Computed values

| compound | space group | system | method | shortest distance between two atoms [Å] |
|---|---|---|---|---|
| La<sub>2</sub>CuSi<sub>2</sub> | C2/m | - | r2SCAN meta-GGA | 2.394 |
| Sc2Ni2Si | C2/c | - | r2SCAN meta-GGA | 2.341 |
| In<sub>2</sub>Ga<sub>3</sub>P<sub>2</sub>Sb<sub>3</sub> | Cm | - | HSE06 hybrid DFT | 2.380 |
| Tl<sub>2</sub>ZrBr<sub>6</sub> | C2/m | - | HSE06 hybrid DFT | 2.621 |
| TiCo<sub>2</sub>NiSi<sub>2</sub> | P2<sub>1</sub>/m | - | r2SCAN meta-GGA | 2.208 |
| IrSnTe<sub>4</sub> | C2/m | - | DFT (PBEsol) | 2.651 |
| Pd<sub>5</sub>Ge | C2/m | - | r2SCAN meta-GGA | 2.478 |
| AgCuO<sub>2</sub> | P2<sub>1</sub>/c | - | r2SCAN meta-GGA | 1.853 |
| Ag<sub>4</sub>Al<sub>7</sub> | C2/m | - | r2SCAN meta-GGA | 2.733 |
| Cd<sub>2</sub>SnO<sub>4</sub> | C2/m | - | HSE06 hybrid DFT | 2.017 |
| Zn<sub>2</sub>ZrF<sub>8</sub> | C2/m | - | HSE06 hybrid DFT | 1.974 |
| InSn3Bi | P21/m | (010) surface, 8.0 Å film | DFT (PBEsol) | 3.008 |
| CuInSTe | Cc | - | HSE06 hybrid DFT | 2.332 |
| Ag<sub>2</sub>Cu<sub>3</sub>Al<sub>2</sub> | C2/m | - | r2SCAN meta-GGA | 2.454 |
| BaMoO4 | P21/m | - | HSE06 hybrid DFT | 1.738 |
| RbSiH<sub>3</sub> | P2<sub>1</sub>/m | - | r2SCAN meta-GGA | 1.532 |